Calculated properties

compound; space group; case; functional; result
AuBe5-type ZrNi5; -; -2.4% equibiaxial strain in (111), other strain components zero; DFT (PBE); "average nearest-neighbor distance 2.442 Å; shortest Ni–neighbor distance in the first coordination shell 2.297 Å; maximum distance from Ni to its first-shell neighbors 2.898 Å"
F3 Li1 Na2; No. 164; +2% equibiaxial strain in (0001), other strain components zero; DFT (PBE); "average nearest-neighbor distance 2.258 Å; shortest F–neighbor distance in the first coordination shell 2.186 Å; maximum distance from F to its first-shell neighbors 2.330 Å"
trigonal GST; -; uniaxially strained by +1% along [1-100], zero transverse strain; rev-vdW-DF2; "average nearest-neighbor distance 3.005 Å; shortest Te–neighbor distance in the first coordination shell 2.991 Å; maximum distance from Te to its first-shell neighbors 3.203 Å"
Co4 Cu3; No. 156; strained +1.5% in shear between [1-100] and [11-20]; DFT (PBEsol); "average nearest-neighbor distance 2.423 Å; shortest Cu–neighbor distance in the first coordination shell 2.454 Å; maximum distance from Cu to its first-shell neighbors 2.543 Å"
GaAlAs2; Cm; +1.6% uniaxial strain along [100], other dimensions held; DFT (PBEsol); "average nearest-neighbor distance 2.471 Å; shortest Al–neighbor distance in the first coordination shell 2.467 Å; maximum distance from Al to its first-shell neighbors 2.485 Å"
Al3 As7 Ga3 In1; No. 8; lattice parameters set to InGa3Al3P7 values; DFT (PBEsol); "average nearest-neighbor distance 2.373 Å; ⟨dNN⟩ (As site, 4-fold coordination) 2.389 Å"
Ga3 Lu1 O6; No. 8; -; DFT (PBE); "average nearest-neighbor distance 1.899 Å; unit cell dimension a 11.83 Å; b lattice parameter 3.261 Å; length of lattice vector c 7.044 Å; β (conventional cell) 110.4 deg"
Ge1 Sn2 Te3; No. 164; uniaxially strained by +2.4% along [1-100], zero transverse strain; DFT-LDA; "average nearest-neighbor distance 3.037 Å; shortest Te–neighbor distance in the first coordination shell 2.965 Å; maximum distance from Te to its first-shell neighbors 3.150 Å"